DFT results

Compound  Symmetry  Case  measured  Theory  Remark  Result
ZrPtSn  F-43m  (111) slab  -  r2SCAN meta-GGA  -  surface energy 1.7 J/m2
In4GeS4  Pa-3  Cd_{i} center  -  the study of a defect (r2SCAN, against HSE06's band edges)  -  defect's formation energy in mid-gap, under the growth that favours it 0.22 eV; interstitial's formation energy in mid-gap, from its element 0.05 eV
Mg3Au  P63/mmc  -  -  r2SCAN meta-GGA  -  energy of formation -0.4 eV/atom
LaCuSi  P63/mmc  -  -  r2SCAN meta-GGA  -  bulk modulus 87 GPa
Fe2Co3Si  P-3m1  Va_{Co}^{×} center, Co-rich conditions  -  r2SCAN meta-GGA  -  defect formation energy 1.4 eV
BiZr4Te3  P-6m2  (10-14) slab  -  r2SCAN+D4  -  surface energy 1.1 J/m2
MoRhSi  Pnma  (111) slab  -  r2SCAN meta-GGA  -  surface energy 2.6 J/m2
Hg7Cd8TaSe8S8  P1  -  -  r2SCAN+rVV10  -  bulk modulus 56 GPa
C6O2F4  P21/c  -  -  HSE06 hybrid DFT  -  calculated least direct gap 2.76 eV
AgIn2AsS2  I-4m2  Va_{In}^{×} center  -  r2SCAN+rVV10  -  change of the net moment by a vacancy 0.00 μB
AgGe32Si31  P-43m  -  -  r2SCAN meta-GGA  -  net moment 0.0 μB/atom
Na3TlBr6  P21/c  -  -  r2SCAN+rVV10  -  volume 28 Å³/atom
kochkarite (PbBi4Te7)  P-3m1  -  band gap 0.2 eV, density 7.94 g/cm³ (kochkarite, measured specific gravity, natural mineral)  HSE06+D3  -  calculated least direct gap 0.68 eV; calculated band gap with spin-orbit coupling 0.20 eV; density 8.27 g/cm³; energy above competing phases 1 meV/atom
Y5S7  C2/m  (31-1) slab  -  r2SCAN+rVV10  -  surface energy 0.8 J/m2
WO2Cl2  Pmc21  -  -  r2SCAN+D4  -  volume 24 Å³/atom
kotoite-type manganese orthoborate  -  (011) slab  -  the study of adsorption in HSE06 (starting from r2SCAN's structures)  -  adsorption energy of OH by HSE06 0.38 eV
MnFeGa2  I4/mmm  -  -  r2SCAN meta-GGA  -  volume 13 Å³/atom
Ag2HgSiTe4  I-42m  gap: HSE06, wavelength: 589, thickness: 500  -  r2SCAN with independent particles and HSE06's gap, where absorption reaches 1 per μm  -  photon energy at which absorption reaches 1 per μm 0.86 eV
BaWO4  P21/c  -  BaWO4 (tetragonal, I41/a): formation enthalpy -1634 kJ/mol  HSE06 hybrid DFT  -  energy of formation -2.6 eV/atom
Sc32AlSb31  Im-3m  -  -  r2SCAN meta-GGA  the magnetic order is undecided  largest atomic moment 0.24 μB; magnetisation 0.07 T; size of the spin polarisation at Fermi level 43 %; lead of parallel spins over the best other order 2 meV per magnetic atom
Sc5S7  P-1  -  -  r2SCAN meta-GGA  -  energy of formation -2.2 eV/atom
CsCu5S3  Pmma  (001) slab  -  r2SCAN meta-GGA  -  ionization energy 2.2 eV
ThGe2 (thorium digermanide)  Cmmm  (130) slab  -  r2SCAN meta-GGA  -  adsorption energy of whole H2O in r2SCAN -0.98 eV
CdIn4P4Se  R3m  (11-20) slab  -  r2SCAN+rVV10  -  surface energy 0.8 J/m2